First-principles data

When UO3 (Pnma) is calculated with r2SCAN, the formation energy ΔE$_{cp}$ relative to the most competing phases is -80 meV per atom. When BaSrI3 (Cm) is calculated with r2SCAN+rVV10, the ρ$_{calc}$ is 4.81 g/cm³ and the E$_{coh}$ per atom is 3.52 eV per atom.